Computed values

formula	symmetry	method	result
trigonal Cs$_{3}$Bi$_{2}$F$_{9}$	P321	r²SCAN	mean Bader basin volume (Cs) 38.4 Å³; mean Bader basin volume (Bi) 18.4 Å³; mean Bader basin volume (F) 18.3 Å³
rhombohedral Cu$_{8}$AuSe$_{6}$	R$\bar{3}$	r²SCAN	mean Bader basin volume (Cu) 12.7 Å³; mean Bader basin volume (Au) 20.2 Å³; mean Bader basin volume (Se) 25.2 Å³
rhombohedral In$_{3}$Zr$_{3}$TiS$_{8}$	R$\bar{3}$m	r²SCAN	mean Bader basin volume (In) 27.4 Å³; mean Bader basin volume (Zr) 12.9 Å³; mean Bader basin volume (Ti) 9.8 Å³; mean Bader basin volume (S) 26.6 Å³
TiRu4Sn3	I4/mmm	r²SCAN	mean Bader basin volume (Ti) 9.5 Å³; mean Bader basin volume (Ru) 17.8 Å³; mean Bader basin volume (Sn) 15.3 Å³
tetragonal NiRhAu$_{2}$	P4mm	r²SCAN	mean Bader basin volume (Ni) 10.4 Å³; mean Bader basin volume (Rh) 14.8 Å³; mean Bader basin volume (Au) 17.3 Å³
C13H17NO3S3	P-1	r²SCAN+rVV10	mean Bader basin volume (C) 9.3 Å³; mean Bader basin volume (H) 5.9 Å³; mean Bader basin volume (O) 16.5 Å³; mean Bader basin volume (N) 13.3 Å³; mean Bader basin volume (S) 20.4 Å³
Rb2Zn(SO4)2·6H2O	P21/c	r²SCAN	mean Bader basin volume (Rb) 27.0 Å³; mean Bader basin volume (Zn) 8.9 Å³; mean Bader basin volume (H) 1.7 Å³; mean Bader basin volume (S) 3.6 Å³; mean Bader basin volume (O) 17.6 Å³
SrV2O6	Pnma	r²SCAN	mean Bader basin volume (Sr) 16.1 Å³; mean Bader basin volume (V) 6.8 Å³; mean Bader basin volume (O) 13.8 Å³
orthorhombic Sc$_{4}$SBr$_{6}$	Pbam	r²SCAN+rVV10	mean Bader basin volume (Sc) 11.2 Å³; mean Bader basin volume (S) 25.1 Å³; mean Bader basin volume (Br) 34.1 Å³
triclinic Sc$_{11}$Sb$_{3}$O$_{24}$	P1	r²SCAN	mean Bader basin volume (Sc) 8.5 Å³; mean Bader basin volume (Sb) 9.1 Å³; mean Bader basin volume (O) 13.0 Å³
Ti3RhC	Cmcm	r²SCAN	mean Bader basin volume (Ti) 10.4 Å³; mean Bader basin volume (Rh) 24.5 Å³; mean Bader basin volume (C) 13.2 Å³
K2NpPuS4	P2/m	r²SCAN+rVV10	mean Bader basin volume (K) 21.0 Å³; mean Bader basin volume (Np) 21.2 Å³; mean Bader basin volume (Pu) 20.9 Å³; mean Bader basin volume (S) 32.8 Å³
tetragonal Y$_{3}$MgIn$_{2}$	P4/mmm	r²SCAN	mean Bader basin volume (Y) 19.9 Å³; mean Bader basin volume (Mg) 26.4 Å³; mean Bader basin volume (In) 37.0 Å³
tetragonal Mg$_{2}$In$_{8}$Sn	P4/mmm	r²SCAN	mean Bader basin volume (Mg) 8.5 Å³; mean Bader basin volume (In) 29.4 Å³; mean Bader basin volume (Sn) 31.6 Å³
orthorhombic HfZrAuN	Cmcm	r²SCAN	mean Bader basin volume (Hf) 13.7 Å³; mean Bader basin volume (Zr) 13.7 Å³; mean Bader basin volume (Au) 23.7 Å³; mean Bader basin volume (N) 12.0 Å³
orthorhombic NbCoNiRh	Pmmm	r²SCAN	mean Bader basin volume (Nb) 12.1 Å³; mean Bader basin volume (Co) 11.7 Å³; mean Bader basin volume (Ni) 11.9 Å³; mean Bader basin volume (Rh) 15.8 Å³
orthorhombic MgRhCuGa	Pmmm	r²SCAN	mean Bader basin volume (Mg) 5.1 Å³; mean Bader basin volume (Rh) 20.8 Å³; mean Bader basin volume (Cu) 15.9 Å³; mean Bader basin volume (Ga) 13.8 Å³
MgZr2TiN	P4/mmm	r²SCAN	mean Bader basin volume (Mg) 6.5 Å³; mean Bader basin volume (Zr) 23.5 Å³; mean Bader basin volume (Ti) 18.6 Å³; mean Bader basin volume (N) 13.9 Å³
monoclinic Cu$_{2}$ZrSe$_{2}$S	C2/m	r²SCAN	mean Bader basin volume (Cu) 13.7 Å³; mean Bader basin volume (Zr) 13.3 Å³; mean Bader basin volume (Se) 29.0 Å³; mean Bader basin volume (S) 26.2 Å³
NaBaAs2	Pnma	r²SCAN+rVV10	mean Bader basin volume (Na) 10.2 Å³; mean Bader basin volume (Ba) 29.6 Å³; mean Bader basin volume (As) 35.8 Å³
orthorhombic MoIrPt	Imm2	r²SCAN	mean Bader basin volume (Mo) 12.3 Å³; mean Bader basin volume (Ir) 16.1 Å³; mean Bader basin volume (Pt) 16.2 Å³
orthorhombic ordered BiOI$_{0.75}$Cl$_{0.25}$	Amm2	r²SCAN+rVV10	mean Bader basin volume (Bi) 19.3 Å³; mean Bader basin volume (O) 12.3 Å³; mean Bader basin volume (I) 41.4 Å³; mean Bader basin volume (Cl) 31.3 Å³
tetragonal MgPdIn$_{5}$	P4/mmm	r²SCAN	mean Bader basin volume (Mg) 8.0 Å³; mean Bader basin volume (Pd) 21.7 Å³; mean Bader basin volume (In) 26.5 Å³
Pd13P2	P-1	r²SCAN	mean Bader basin volume (Pd) 15.8 Å³; mean Bader basin volume (P) 10.9 Å³
monoclinic Nb$_{4}$CS$_{5}$	C2/m	r²SCAN	mean Bader basin volume (Nb) 12.2 Å³; mean Bader basin volume (C) 11.7 Å³; mean Bader basin volume (S) 22.7 Å³
monoclinic PdTeI$_{6}$	C2/m	r²SCAN+rVV10	mean Bader basin volume (Pd) 20.2 Å³; mean Bader basin volume (Te) 23.3 Å³; mean Bader basin volume (I) 45.3 Å³
monoclinic BiCrS$_{2}$	P2/c	r²SCAN	mean Bader basin volume (Bi) 31.1 Å³; mean Bader basin volume (Cr) 9.6 Å³; mean Bader basin volume (S) 23.7 Å³
orthorhombic Tl$_{2}$AgPbBr$_{5}$	Cmc2$_{1}$	r²SCAN+rVV10	mean Bader basin volume (Tl) 31.0 Å³; mean Bader basin volume (Ag) 22.7 Å³; mean Bader basin volume (Pb) 25.2 Å³; mean Bader basin volume (Br) 35.0 Å³
tetragonal Ta$_{2}$Co$_{2}$Rh	P4/mbm	r²SCAN	mean Bader basin volume (Ta) 13.0 Å³; mean Bader basin volume (Co) 12.9 Å³; mean Bader basin volume (Rh) 17.7 Å³
tetragonal Ac$_{2}$Au$_{3}$Al$_{4}$Ge	P$\bar{4}$m2	r²SCAN	mean Bader basin volume (Ac) 25.1 Å³; mean Bader basin volume (Au) 33.4 Å³; mean Bader basin volume (Al) 10.1 Å³; mean Bader basin volume (Ge) 26.1 Å³
HfTaAl6	P4/mmm	r²SCAN	mean Bader basin volume (Hf) 16.9 Å³; mean Bader basin volume (Ta) 23.6 Å³; mean Bader basin volume (Al) 15.0 Å³
monoclinic Rb$_{2}$MgPu$_{2}$S$_{6}$	C2/m	r²SCAN+rVV10	mean Bader basin volume (Rb) 28.3 Å³; mean Bader basin volume (Mg) 6.1 Å³; mean Bader basin volume (Pu) 18.7 Å³; mean Bader basin volume (S) 33.0 Å³